Task: estimate the TASK result for rhombohedral RbGeP (#160) (remark: doubtful).
Answer: m$_{e}$* 0.33 m_0

Q: What does r²SCAN give for monoclinic InScAlN$_{3}$ (#12)?
A: The m$_{e}$* is 0.61 m_0.

Q: What does GGA-PBEsol give for monoclinic BeCu$_{2}$Br$_{3}$Cl (#8)?
A: The m$_{e}$* is 0.28 m_0.

Task: estimate the GGA-PBEsol result for KMg4Sb3 (P4/mmm).
Answer: m$_{e}$* 0.38 m_0

Q: What does r²SCAN give for tetragonal AgAuZnSiSe$_{4}$ (#82)?
A: The m$_{e}$* is 0.08 m_0.

Q: What does mBEEF give for tetragonal Na$_{3}$BiS$_{4}$ (#121)?
A: The m$_{e}$* is 0.82 m_0.

Q: What does r²SCAN give for cubic Li$_{9}$NTe$_{3}$ (#221)?
A: The m$_{e}$* is 0.32 m_0.

Task: estimate the TASK result for trigonal ordered Mg$_{0.25}$Hg$_{0.25}$Zn$_{0.5}$S (#156).
Answer: m$_{e}$* 0.27 m_0

Task: estimate the LDA result for monoclinic Y$_{2}$TeSeF$_{2}$ (#12) (remark: doubtful).
Answer: m$_{e}$* 0.47 m_0

Q: What does GGA-PBEsol give for AgZn2BO4 (I-42m)?
A: The m$_{e}$* is 0.27 m_0.

Task: estimate the r²SCAN result for Pb2Nb2O7 (Cmc21).
Answer: m$_{e}$* 1.27 m_0

Task: estimate the HSE06+D3(BJ) result for monoclinic LuClI$_{2}$ (#11) (remark: doubtful).
Answer: m$_{e}$* 0.78 m_0

Q: What does SG4 give for triclinic NaAgHgSiSeTe$_{3}$ (#1)?
A: The m$_{e}$* is 0.13 m_0.

Task: estimate the optB88-vdW result for Ca4TaNbN6 (C2).
Answer: m$_{e}$* 0.36 m_0

Task: estimate the WC result for orthorhombic Al$_{4}$ZrSiO$_{10}$ (#38).
Answer: m$_{e}$* 2.93 m_0

Q: What does mBEEF give for tetragonal ordered Na$_{0.25}$Li$_{0.5}$K$_{0.25}$I (#121)?
A: The m$_{e}$* is 0.42 m_0.

Task: estimate the TASK result for cubic Li$_{12}$BiSb$_{3}$ (#221).
Answer: m$_{e}$* 0.32 m_0

Q: What does LAK give for trigonal AlGeO$_{3}$ (#162)?
A: The m$_{e}$* is 0.44 m_0.

Task: estimate the r²SCAN result for NaCuC2 (P4/mmm).
Answer: m$_{e}$* 0.34 m_0

Q: What does r²SCAN give for cubic LiNbOsSn (#216)?
A: The m$_{e}$* is 0.38 m_0.

Task: estimate the r²SCAN result for trigonal Ba$_{2}$SrAs$_{2}$ (#164).
Answer: m$_{e}$* 0.42 m_0

Q: What does r²SCAN give for monoclinic Zn$_{2}$As$_{3}$Br (#15)?
A: The m$_{e}$* is 0.29 m_0.

Task: estimate the r²SCAN+D3(BJ) result for tetragonal Cs$_{2}$NaAlBr$_{5}$F (#107).
Answer: m$_{e}$* 0.38 m_0

Q: What does rVV10 give for triclinic ordered Si$_{0.75}$Ge$_{0.25}$S$_{1.5}$Se$_{0.5}$ (#1) (remark: doubtful: it relaxed to a cell whose proportions differ from the given one's by over 8%)?
A: The m$_{e}$* is 0.92 m_0.